Computed values

According to SCAN, Ba3As2N (P-62m) has a calculated band gap of 0.32 eV.
At the r2SCAN meta-GGA level, Sc₃Sb₂Te (P6₃/mmc) shows a density of states N(E) averaged over approximately EF ± 0.4 eV of 0.418 states/eV per atom.
At the r2SCAN meta-GGA level, Mg₃Hg₂Se₅ (R3m) shows a formation enthalpy of -0.97 eV atom⁻¹.
At the PET-MAD-S 1.6 (machine-learned potential) level, Co2OS (I-42d) (remark: not the ground state; doubtful: it relaxed to a cell whose proportions differ from the given one's by over 8%) shows a lowest q = 0 optical phonon frequency ν_opt (minus sign if imaginary) of -62.00 cm-1.
According to vdW-DF-C09, Mg₃Hg₂STe₄ (R3m) has an electron effective mass m* of 0.07 m₀.
At the SevenNet-l3i5 (machine-learned potential) level, TiNbNi2Zn2 (P-3m1) (-0.75% biaxial strain in the (0001) plane) shows a V/N of 13.9 Å3/atom.
According to DFT (PBEsol), LaFe₂BiO₆ (R3̄) (remark: not the ground state) has a magnetization M of 1.00 Bohr magnetons per atom.
According to HSE06+D3, GaAlSe₂ (P6̄m2) (-3% biaxial strain in the (0001) plane) has an ε⊥ (normal to the (0001) plane) of 1.496 %.
According to r2SCAN meta-GGA, MnNi₁₀ (C2/m) (+3.6% uniaxial strain along [010]) has a density of states N(E) averaged over approximately EF ± 0.4 eV of 0.987 states/eV per atom, an electron spin polarization in an energy window around EF of -67.41 % and a maximum spin magnetic moment on a single atom of 3.532 μB.
At the r²SCAN-L level, KB₃S₅ (P1) (remark: doubtful) shows an orientationally averaged effective hole mass (harmonic average) of 5.438 m₀.
According to HSE06 hybrid DFT, In₃Al₂As₂Sb₃ (Cm) has a calculated minimum direct band gap of 0.809 eV.
According to DD-RSH-CAM, C₂H₆Zn (P2₁/c) has a calculated band gap of 7.24 eV.
At the DFT (PBEsol) level, Na₉NTe₃ (Pm3̄m) shows a Poisson's ratio (Hill) of 0.255, a polycrystalline longitudinal sound velocity of 3.802 km/s, a S-wave velocity of the polycrystalline material of 2.182 km/s and a θD from the mean sound velocity of 245.4 K.
At the v2-sregTM level, LaNi₄Co (Cmmm) shows a density of states N(E) averaged over approximately EF ± 0.2 eV of 0.798 states/eV per atom, an electron spin polarization in an energy window around EF of -56.11 % and a maximum spin magnetic moment on a single atom of 1.612 μB.
At the rMS-RPBEl level, Rh₅Fe (P4/mmm) shows a magnetization M of 0.00 Bohr magnetons per atom.
According to SevenNet-l3i5 (machine-learned potential), Ti₃Ga₄ (Immm) has a polycrystalline shear modulus in the Voigt-Reuss-Hill approximation of 30.97 GPa, an aggregate Young's modulus Y (VRH) of 85.85 GPa, a Poisson's ratio (Hill) of 0.386, a polycrystalline longitudinal sound velocity of 5.218 km/s, a S-wave velocity of the polycrystalline material of 2.248 km/s and a θD from the mean sound velocity of 297.9 K.